We ran HSE06 on wurtzite GaN alloyed with Zn and Hf at 12.5% and 12.5% of the cation sites, respectively (zero pressure, one Ga36Zn6Hf6N48 SQS) (remark: not checked against measurements) and found that its lattice constant a is 3.253 Å and its lattice constant c is 5.206 Å.